NbCo in Pm-3m
functional: DFT (r2SCAN)
magnetic moment per atom: 0.93 Bohr magnetons per atom